DFT results

r2SCAN+rVV10//rev-vdW-DF2 gives HCOOH(ads) → COOH(ads) + H(ads) on Mo(110) at a Br precoverage of 5.3 nm⁻² (1.12 nm² cell) (remark: the same calculation in rev-vdW-DF2 missed its lab check on clean surfaces' barriers; the barrier may be too high, as the path starts above the reactants' lowest state; the layer rearranges into a higher form than its reference, and a lower one may exist; any barrier to entering the layer is left out) an energy of the transition state relative to the gas-phase reactant of -0.83 eV.
r2SCAN on r2SCAN+rVV10 geometries predicts that a Cl atom (bonded to Ti of the surface) of the adsorbed product of the step HfCl4 → HfCl3* + Cl* on clean anatase TiO₂(101) (coverage 0.86 per nm²) (remark: the product may have lower forms) has a Bader charge of Cl (ground state) of -0.51 e, a Bader charge of Cl (with the core hole, counting its charge) of 0.10 e and an adsorbate's gain of Bader electrons with the core hole (which overstates the charge transfer) of 0.33.
PBEsol ΔSCF on r2SCAN+rVV10 geometries gives a surface O atom (bonded to 2 Hf, and to Si of the adsorbate; 0.1 Å above the adsorbate-free surface's top heavy atom) beside reacted SiCl4 (split into Cl3Si (on Hf and O) and Cl (on Hf)) on bare monoclinic HfO2(-111) (coverage 0.76 per nm²) (remark: its lab check passed, but had no case like this; other products may be lower) a core-level O 1s binding energy (from the vacuum level of the adsorbate-free surface, calibrated to one measured line) of 537.08 eV and a core-level O 1s binding-energy shift (relative to the substrate's own line) of 1.43 eV.
scalar-relativistic r2SCAN predicts that a neutral N atom interacting with a neutral Ga atom in vacuum (lowest electronic state found, positive if the Ga end is positive) has a dipole moment (0.9 Å apart) of 0.62 D, a dipole moment (1 Å apart) of 1.41 D, a dipole moment (1.1 Å apart) of 2.14 D, a dipole moment (1.2 Å apart) of 2.75 D, a dipole moment (1.3 Å apart) of 3.24 D and a dipole moment (1.4 Å apart) of 3.55 D.
HSE gives a carbon–phosphorus defect pair (C_O–P_Si) in alpha-quartz SiO₂ (charge 0, spin 1/2, about C1 symmetry, nucleus: O with 1 P at 1.58 Å and 1 Si at 1.65 Å, 2.64 Å from the atom with the most spin) a principal ¹⁷O hyperfine value (smallest in size) of -1.27 MHz, a principal ¹⁷O hyperfine value (middle in size) of -1.96 MHz, a principal ¹⁷O hyperfine value (largest in size) of -18.2 MHz and a core-polarization part of the isotropic ¹⁷O hyperfine coupling of 3.97 MHz.
HISS gives Cl-doped amorphous Ga-Zn-O (one Cl_O, Ga:Zn = 1:1) (at an O site originally bonded to Ga at 1.84 Å, Ga at 1.86 Å, Zn at 1.94 Å) (remark: a learned potential made the glass; not checked against measurements; one site in one model; includes a lasting rearrangement of the glass) a transition level below conduction band (+1/-1) of 0.11 eV.
PBE0-D3(BJ)/SMD//B3LYP-D4 gives the aqueous oxidation of the Si-Si bond of Si(SiH3)(PH2)(OH)-SiH3 (a cluster model of silicon with phosphorus) by peracetic acid (3 further explicit waters, etchant at 1 mol/L, multistep oxidation) (remark: this method missed its lab check) a Gibbs energy of the reactant complex relative to the separated reactants (25 °C) of 15.5 kJ/mol, a Gibbs energy of the first transition state relative to the separated reactants (Si-O forms and H transfer, 25 °C) of 75.1 kJ/mol, a Gibbs energy of the intermediate relative to the separated reactants (adduct, 25 °C) of 69.3 kJ/mol, a Gibbs energy of the second transition state relative to the separated reactants (Si-O forms, Si-Si breaks and O-O breaks, 25 °C) of 78.0 kJ/mol and a Gibbs energy of the product complex relative to the separated reactants (25 °C) of -483.1 kJ/mol.
r2SCAN-D4//ωB97X-D3(BJ) gives ion-pair production in the gas phase (e + RhH(CO)₂ → Rh(CO)₂⁺ + H⁻ + e) (remark: not checked against measurements; a ground state's spin is unsure) a thermochemical threshold energy at 0 K of 10.20 eV.
r2SCAN with HSE06 band edges gives Mo on In's site in InAl7N8 [Cm] (an ordered alloy) (remark: less sure for a partly filled d or f shell; an unsure finite-size correction; the host's gap may be too narrow) a transition level above valence band (+3/+2) of 1.24 eV and a transition level below conduction band (+3/+2) of 3.29 eV.
ωB97M(2) with measured sublimation enthalpies and rev-vdW-DF2's formation energy of the solid gives the reaction ScCp3(g) + 3 Al(C2H5)3(g) → Al3Sc(s) + 3 CpH(g) + 9 C2H4(g) + 3 H2(g) (remark: the same calculation in ωB97M-V missed its lab check) a reaction enthalpy at 298 K of 9.16 eV.
r²SCAN predicts that Cl substituting for Si at the coincidence interface of tetragonal MoSi2(110) with β-Si3N4(0001) (substituting on the most open Si site, one solute atom per 0.53 nm², matched at 3:1 surface cells, rotated by 29.9°, Si3N4 strained by 3.1% and 2.8%) (remark: not checked against measurements; an idealized interface, with no sites tried inside the Si3N4) has a segregation energy from a substitutional site in bulk MoSi2 (negative if bound) of -2.87 eV.
collision-limit rate theory on ωB97M-V//ωB97X-D3(BJ) predicts that ZrF₄ + Al(CH₃)₃ → Zr(CH₃)F₃ + Al(CH₃)₂F (gas-phase ligand exchange) (remark: not checked against measurements; no saddle was found, and the real rate may be far lower; the pair may be trapped as a complex) has a log10 of an upper bound on the reaction probability per collision (100 °C, high-pressure limit) of -1.1, a log10 of an upper bound on the reaction probability per collision (200 °C, high-pressure limit) of -0.7, a log10 of an upper bound on the reaction probability per collision (300 °C, high-pressure limit) of -0.4 and a log10 of an upper bound on the reaction probability per collision (400 °C, high-pressure limit) of -0.3.